DFT results

At the r²SCAN level, TaWC<sub>2</sub> (space group P6<sub>3</sub>/mmc, hexagonal) shows an average volume per atom of 10.7 Å³ per atom.